Within PBEsol, Pd at the Cu(111)/Ta-terminated rock-salt TaN(111) coincidence interface (Γ = 1/0.72 atoms/nm², 13:9 interface supercell, twisted by 13.9°, TaN lattice strained -2.3% and -2.3%) (remark: the same calculation in r2SCAN missed its lab check; an idealized interface, with no sites tried inside the TaN; the partner has distorted; the conductor would break within itself first) is found to have an effect of solute on work of separation, per solute atom, Rice-Wang (positive = cohesion-enhancing, negative = embrittling), Cu-side fracture surface carrying the solute of -0.02 eV. the acid-hydrolytic rupture of the Si–N linkage of SiF3-NHSiH3 (a molecular model of silicon nitride) by H3O⁺ in aqueous media (1 M etchant, 4 more waters treated explicitly, associative channel) was studied in r2SCAN-D4/SMD//B3LYP-D4 (remark: this method missed its lab check; probably too high, as the hydronium must stay beside the bond), where its complexation free energy at 25 °C (reactant complex minus separated reactants) equals 24.6 kJ mol⁻¹, its G(TS1) − G(separated reactants) for Si–O formation at 25 °C equals 37.0 kJ mol⁻¹, its ΔG(INT1, adduct) at 25 °C relative to separated reactants equals 29.5 kJ mol⁻¹, its relative Gibbs energy of TS2 (2 H transfers, 25 °C, separated reactants = 0) equals 23.3 kJ mol⁻¹, its Gibbs free energy of the second intermediate (adduct) relative to the separated reactants at 25 °C equals -6.9 kJ mol⁻¹ and its G_rel of the product complex (25 °C, reference: infinitely separated reactants) equals -44.7 kJ mol⁻¹. Within LC-ωPBE-D3(BJ)/SMD//B3LYP-D4, OH⁻-induced splitting of WO2(OH)-OWO2OH (WO3 model cluster) at its W–O bond under aqueous conditions (1 extra explicit H2O, 1 M etchant, hydrolysis) (remark: this method missed its lab check; the metal has fewer neighbors than in many solids, so may react far more easily than its film; the metal may hold too few waters; with so few waters the barrier may be far off; ωB97M-V's barriers on metals are below measured ones; forms with a further bridge, which can be much lower, were left out) is found to have an effective activation Gibbs energy at 25 °C (maximum rise above the lowest preceding minimum, reactants included) of 29.4 kJ mol⁻¹ and a log10(k_Eyring/s⁻¹) per bond at 25 °C with 1 mol/L etchant of 7.6. t-phase ZrO2 (space group P42/nmc) with 9.38 cation% La and 9.38 cation% V (no applied stress, one SQS realization with cell contents Zr26La3V3O64) was studied in PBEsol (remark: not checked against measurements; the tetragonal cell is distorted, and is tetragonal only on average), where its minimum pseudocubic lattice parameter equals 5.123 Å, its intermediate pseudocubic lattice constant equals 5.154 Å and its maximum pseudocubic lattice parameter equals 5.208 Å. Sn on Hf's site next to Sr on Hf's site in monoclinic HfO2 in P21/c (charge -1, spin 1/2, about C1 symmetry, nucleus: Hf with 7 O at 1.98 to 2.33 Å, 2.19 Å from the atom with the most spin) was studied in PBEsol on HSE06 geometries (remark: this charge is never the stable one), where its spin-up minus spin-down electron count in the atom's Voronoi cell equals -0.010 electrons. Within ωB97X-V, the TS of the ligand exchange MoF5(g) + SiH2Cl2(g) → MoHF4(g) + SiHCl2F(g) (on the doublet potential energy surface) is found to have an unsigned imaginary frequency νi of 114 1/cm, an additional inter-reactant Mo–Si bond distance of 2.97 Å, a Mo-Si Mayer bond order (extra bond between the reactants) of 0.21, a Hirshfeld charge of the first reactant fragment of 0.02 e and a total spin population on the atoms of the first reactant of 0.99. Within rev-vdW-DF2, SiH3SiH2SiH2 adsorbed on Ru/Si-terminated CsCl-type RuSi(110) precovered with 3.1 PF3 per nm² (0.97 nm² cell) (remark: an adsorbate has partly split) is found to have a minimum adsorbate–surface Si–Ru distance of 2.41 Å, a shortest Si(adsorbate)–Si(surface) bond length of 2.52 Å, a minimum adsorbate–surface H–Ru distance of 1.73 Å, a longest intra-adsorbate Si-H bond length of 1.69 Å and a longest Si–Si bond in the adsorbed species of 2.83 Å. the gas-phase reaction SiCl4 + CH3C(O)OH → SiCl3OC(CH3)(O) + HCl was studied in transition-state theory with Eckart tunneling on CCSD(T)//ωB97X-D3(BJ) (remark: the same calculation in ωB97M-V missed its lab check on rates; part of the path wasn't followed, so the barrier may be higher), where its log10 of the high-pressure-limit rate constant (cm³ molecule⁻¹ s⁻¹) at 100 °C equals -24.6, its log10 of the high-pressure-limit rate constant (cm³ molecule⁻¹ s⁻¹) at 200 °C equals -22.6, its log10 of the high-pressure-limit rate constant (cm³ molecule⁻¹ s⁻¹) at 300 °C equals -21.2 and its log10 of the high-pressure-limit rate constant (cm³ molecule⁻¹ s⁻¹) at 400 °C equals -20.2. Within r2SCAN, ruthenium (Ru) in Fm-3m ([111] compression with full transverse and shear relaxation) (remark: past the first instability in r2SCAN) is found to have a smallest eigenvalue ρv² of the acoustic tensor under 6% compressive strain of 103.3 GPa, a smallest eigenvalue ρv² of the acoustic tensor under 8% compressive strain of 84.8 GPa and a smallest eigenvalue ρv² of the acoustic tensor under 14% compressive strain of 17.1 GPa. A defect pair of B incorporated on the Ga sublattice and a missing Ga atom (B_Ga–V_Ga) in hexagonal gallium nitride (overall spin moment 2 μB when the defect charge is +1, 3 μB when it is 0) was studied in HSE06 (remark: the same atoms are lower as another defect; may be a broken-symmetry spin state; the spin is unsure; the carrier changes its orbital on the way; such barriers missed their lab check, and real ones can be far lower), where its Marcus hole-capture barrier, q = 0 equals 0.05 eV. An ordered monolayer of the carboxylic acid C8H8O2 (R-COOH → RCOO* + ½ H2, R = benzyl) on adsorbate-free Cu(100) surface (areal density 3.94 nm⁻², 2-molecule supercell) was studied in r2SCAN+rVV10 on rev-vdW-DF2 geometries (remark: not checked against measurements), where its SAM formation energy per molecule vs the unfunctionalized surface and gas-phase precursor (negative if exothermic) equals -1.69 eV and its Φ_bare equals 4.67 eV. Within LAK on r2SCAN geometries, a Zn atom (bonded to 4 O at 1.90 to 2.09 Å) in amorphous Ga-Zn mixed oxide with a molar Ga-to-Zn ratio of 5:1 (quenched sample no. 6, free of defects) (remark: such values missed their lab check; a learned potential made the glass) is found to have a C_Q (e²qQ/h) of ⁶⁷Zn of 19.0 MHz.